Q: What does PBE+D3(BJ) give for BiSb3S3Te3 (Cm)?
A: The unit cell dimension a is 7.120 angstrom, the cell length b is 4.114 angstrom and the cell parameter along the c axis is 19.20 angstrom.

Task: estimate the r2SCAN meta-GGA result for a tungsten dopant on a titanium site (WTi) in HfTiN2 (Pmmn) (1 in 8).
Answer: unit cell dimension a 3.121 angstrom, cell length b 4.400 angstrom, cell parameter along the c axis 6.202 angstrom, mean dopant-site bond length (CN = 6) 2.229 angstrom and relative change in volume per atom 0.181 %

Q: What does rev-vdW-DF2 give for an indium dopant on a tungsten site (InW) in WMoTe4 (P-6m2) (1 in 4)?
A: The unit cell dimension a is 3.548 angstrom, the cell parameter along the c axis is 14.50 angstrom, the mean dopant-site bond length (CN = 6) is 2.964 angstrom and the relative change in volume per atom is 3.891 %.

Task: estimate the DFT (PBE) result for an oxygen dopant on a nitrogen site (ON) (site 2 of 2) in delta-molybdenum mononitride (P6_3mc) (1 in 16).
Answer: unit cell dimension a 5.740 angstrom, cell parameter along the c axis 5.695 angstrom, mean dopant-site bond length (CN = 6) 2.251 angstrom and relative change in volume per atom 0.252 %